DFT (PBEsol) predicts that NaAlTe2 (I-42d) has a ΔE_f of -0.62 eV atom⁻¹.

SCAN+rVV10 gives Mn3Se4 (P63/m, no. 176) (remark: doubtful: it includes the strain energy of another functional's geometry) a ΔE_f of -0.51 eV atom⁻¹.

DFT (PBEsol) gives InB3P4 (Cm, no. 8) a ΔE_f of 0.12 eV atom⁻¹.

OFR2 gives Sc5RhPd4 (P4/mmm) (remark: doubtful: it includes the strain energy of another functional's geometry) a ΔE_f of -0.90 eV atom⁻¹.

optB86b-vdW predicts that OsSe4 (C2/m) (remark: doubtful: it includes the strain energy of another functional's geometry) has a ΔE_f of -0.02 eV atom⁻¹.

HSE06 hybrid DFT gives Nb2Co2GaSb (I-42d, no. 122) a ΔE_f of -0.32 eV atom⁻¹.

MACE-MPA-0 (machine-learned potential) gives Ti6CrNi5 (Cmmm, no. 65) a ΔE_f of -0.31 eV atom⁻¹.

vdW-DF-cx gives In4GaN4As (I-4m2) (remark: doubtful: it includes the strain energy of another functional's geometry) a ΔE_f of -0.14 eV atom⁻¹.

r2SCAN+rVV10 predicts that InC4S2F2 (P-1, no. 2) (remark: doubtful: it includes the strain energy of another functional's geometry) has a ΔE_f of -0.38 eV atom⁻¹.

AM05 gives KReBr6 (R-3, no. 148) (remark: doubtful: it includes the strain energy of another functional's geometry) a ΔE_f of -0.65 eV atom⁻¹.

MS1 gives Pd4NiCoSn2 (Pmmm, no. 47) (remark: doubtful: it includes the strain energy of another functional's geometry) a ΔE_f of -0.40 eV atom⁻¹.

HSE06 hybrid DFT gives magnesium monosulfide (P63mc, no. 186) (P63mc before relaxation) (remark: doubtful: it includes the strain energy of another functional's geometry) a ΔE_f of -1.55 eV atom⁻¹. Experimentally, MgS (Fm-3m) has a formation enthalpy of -346 kJ/mol (298.15 K).

r2SCAN-L gives Nb3S4Se2 (P3m1) (remark: doubtful: it includes the strain energy of another functional's geometry) a ΔE_f of -1.09 eV atom⁻¹.

r2SCAN meta-GGA predicts that TiNi3Si2 (C2/m, no. 12) has a ΔE_f of -0.63 eV atom⁻¹.

r2SCAN meta-GGA predicts that Pb2TiBiSe6 (R-3) has a ΔE_f of -0.62 eV atom⁻¹.

r2SCAN+D4 predicts that C20H28Se4 (P-1, no. 2) (remark: doubtful: it includes the strain energy of another functional's geometry) has a ΔE_f of -0.06 eV atom⁻¹.

MACE-MPA-0 (machine-learned potential) gives TlNa2AgO2 (I4/mmm, no. 139) a ΔE_f of -0.88 eV atom⁻¹.

DFT (PBEsol) gives Pt2Ag3 (R-3m, no. 166) a ΔE_f of -0.04 eV atom⁻¹.

r2SCAN meta-GGA predicts that Ti2SnSi3C6 (P1, no. 1) has a ΔE_f of 0.40 eV atom⁻¹.

optB88-vdW predicts that Sr6N2BiAs (Fm-3m, no. 225) (remark: doubtful: it includes the strain energy of another functional's geometry) has a ΔE_f of -1.04 eV atom⁻¹.

RPA@PBEsol gives Fe2Co2Ni3 (Cmmm) (remark: doubtful: it includes the strain energy of another functional's geometry) a ΔE_f of 0.00 eV atom⁻¹.

HSE06 hybrid DFT gives trizinc diantimonide (R-3c, no. 167) (remark: doubtful: it includes the strain energy of another functional's geometry) a ΔE_f of 0.00 eV atom⁻¹. Measurements on Zn3Sb2 (phase not stated) find a formation enthalpy of -30.5 kJ/mol (298 K).

rVV10 predicts that Bi2Sb2Se3Te3 (P2/m, no. 10) has a ΔE_f of -0.22 eV atom⁻¹.

DFT-LDA predicts that Ga2AlPAs2 (P3m1, no. 156) (remark: doubtful: it includes the strain energy of another functional's geometry) has a ΔE_f of -0.41 eV atom⁻¹.